DFT results

Formula & Symmetry & System & Functional & Remark & Result \\
\hline
B20 CoSi & - & Co-site Ag (AgCo) & RPBE & not checked against measurements & lowest eigenvalue of the elastic dipole tensor (positive for lattice expansion) 10.8 eV; intermediate eigenvalue of the elastic dipole tensor (positive for lattice expansion) 10.8 eV; highest principal component of the elastic dipole tensor, P$_{max}$ (positive for expansion of the host) 14.4 eV \\
m-HfO$_2$ & - & Mg interstitial (Mg$_{i}$), in the lowest form on its migration path & r2SCAN & a rival form or path lies close; not checked against measurements & lowest principal value of the defect elastic dipole, q = +2, Fermi energy at the valence-band maximum (expansion positive) -1.8 eV; middle of the three eigenvalues of the elastic dipole P, charge state q = +2, Fermi level pinned at the VBM, P > 0 for expansion 9.7 eV; largest principal elastic dipole component, q = +2, Fermi level referenced to and set at the VBM (positive sign for lattice dilation) 17.6 eV \\
monoclinic ZrO2 & P21/c & W on Zr's site, in its lowest form at each charge & DD-r²SCAN & the supercell may bias an open shell's anisotropy; not checked against measurements & lowest principal value of the defect elastic dipole, q = +1, Fermi energy at the valence-band maximum (expansion positive) -11.1 eV; middle of the three eigenvalues of the elastic dipole P, charge state q = +1, Fermi level pinned at the VBM, P > 0 for expansion -6.1 eV; largest principal elastic dipole component, q = +1, Fermi level referenced to and set at the VBM (positive sign for lattice dilation) -3.7 eV \\
MnP-type NiSi & Pnma & P on Si's site next to a vacancy of Si, in the lowest form on its migration path & RPBE & a rival form or path lies close; not checked against measurements & lowest eigenvalue of the elastic dipole tensor (positive for lattice expansion) -8.4 eV; intermediate eigenvalue of the elastic dipole tensor (positive for lattice expansion) -5.6 eV; highest principal component of the elastic dipole tensor, P$_{max}$ (positive for expansion of the host) -1.9 eV \\